According to r2SCAN meta-GGA, CsNbCl6 in R-3m, No. 166 has a lattice parameter along the a axis of 6.924 Å and a unit-cell parameter c of 18.86 Å. According to r2SCAN meta-GGA, Mg2PtSn in P4/mmm has a lattice parameter along the a axis of 3.150 Å and a unit-cell parameter c of 7.752 Å. As measured, Te (P3121) has a = 4.457, c = 5.927 Å (hexagonal) and a density of 6.24 g/cm³ (hexagonal-rhombohedral, 293 K). At the r2SCAN meta-GGA level, Te in P3121, No. 152 shows a lattice parameter along the a axis of 4.603 Å, a unit-cell parameter c of 5.913 Å, a density ρ of 5.859 g/cc, an average nearest-neighbor distance ⟨dNN⟩ of 2.834 Å and a shortest interatomic distance d_min of 2.834 Å. At the r2SCAN meta-GGA level, a Ge-for-Bi substitution in La3BiO in R-3m, No. 166 (1 of 7 replaced) shows a lattice parameter along the a axis of 7.155 Å, a unit-cell parameter c of 8.750 Å, a ⟨d⟩ from the doped site to its 12 NNs of 3.496 Å and a ΔV_atom/V_atom of -0.887 %. Experimentally, SrSi2 (cubic, P4332) has a density of 3.35 g/cm³. According to r2SCAN meta-GGA, SrSi2 in P-3m1, No. 164 has a lattice parameter along the a axis of 3.977 Å, a unit-cell parameter c of 5.139 Å, a density ρ of 3.392 g/cc, an average nearest-neighbor distance ⟨dNN⟩ of 2.672 Å and a Sr–neighbour distance averaged over the 6 closest atoms of 3.166 Å. At the r2SCAN meta-GGA level, a Nb-for-Zr substitution (site 1 of 2) in BaSr3Zr4O12 in Pm, No. 6 (1 of 8 replaced) shows a lattice parameter along the a axis of 5.830 Å, a b of 8.255 Å, a unit-cell parameter c of 5.837 Å, a ⟨d⟩ from the doped site to its 6 NNs of 2.036 Å and a ΔV_atom/V_atom of -0.726 %. According to r2SCAN meta-GGA, a Ta-for-vanadium substitution (site 2 of 4) in ZrNb3V8 in P3m1, No. 156 (1 of 24 replaced) has a lattice parameter along the a axis of 5.127 Å, a unit-cell parameter c of 8.190 Å, a ⟨d⟩ from the doped site to its 6 NNs of 2.632 Å and a ΔV_atom/V_atom of 0.942 %. At the HSE06 hybrid DFT level, SrSeO3 in Pnma, No. 62 shows a lattice parameter along the a axis of 12.62 Å, a b of 5.512 Å, a unit-cell parameter c of 4.460 Å, a density ρ of 4.592 g/cc, an average nearest-neighbor distance ⟨dNN⟩ of 1.881 Å and a shortest interatomic distance d_min of 1.685 Å.